Calculated properties

The V_Al–N_O complex in θ-Al2O3 (charge -2, spin 1, on the Al site with 4 O at a mean 1.77 Å and the O site with 3 Al at a mean 1.83 Å, about Cs symmetry, nucleus: Al with 6 O at 1.84 to 1.96 Å, part of the defect, 3.53 Å from the atom with the most spin) was studied in HSE06, where its quadrupole coupling eQVzz/h of ²⁷Al equals 4.90 MHz, its field-gradient asymmetry η equals 0.72 and its net spin on the atom (in its Voronoi cell) equals 0.000 electrons. Within HSE06, the V_Al–Ge_Al complex in wurtzite AlN (charge 0, spin 1, about C1 symmetry, nucleus: Al with 4 N at 1.87 to 1.89 Å, 1.87 Å from the atom with the most spin, the higher in isotropic coupling's size of 2 such) is found to have a quadrupole coupling eQVzz/h of ²⁷Al of -3.57 MHz, a field-gradient asymmetry η of 0.68, a net spin on the atom (in its Voronoi cell) of -0.001 electrons, a net s spin on the atom (in its PAW sphere) of -0.003 electrons, a net p spin on the atom (in its PAW sphere) of -0.005 electrons and a net d spin on the atom (in its PAW sphere) of 0.004 electrons.